Computed values

Formula	Symmetry	System	Method	Remark	Seebeck coefficient at 600 K and a carrier concentration of 1e+18 cm⁻³ [μV/K]	Seebeck coefficient at 600 K and a carrier concentration of 1e+19 cm⁻³ [μV/K]	Seebeck coefficient at 600 K and a carrier concentration of 1e+20 cm⁻³ [μV/K]	Seebeck coefficient at 600 K and a carrier concentration of 1e+21 cm⁻³ [μV/K]
Mg2TaN3	C2/c	electrons in the conduction band	r2SCAN with spin–orbit coupling	-	-603	-405	-215	-72
ZnTa2O6 (zinc tantalate)	C2/m	electrons in the conduction band	HSE06 with spin–orbit coupling	-	-817	-618	-420	-226
BaPdF4	I4/mcm	electrons	HSE06 with spin–orbit coupling	-	-724	-526	-329	-144
Ag2VO2(AsO4)	P-1	holes	HSE06 with spin–orbit coupling	The holes are so heavy that they may hop rather than move in bands, which the calculation assumes	796	598	399	202